DFT results

* ScAlO3 in Cm, -2.4% uniaxial strain along [100]: DFT-PBEsol (remark: doubtful) electron effective mass m* 1.64 m0
* Al5P2As3 in Imm2: rSCAN (remark: doubtful) electron effective mass m* 0.32 m0